DFT results

* (10-10) trigonal WTiC2 surface [P31m], 5.9-Å-thick slab: HISS work function φ 5.48 eV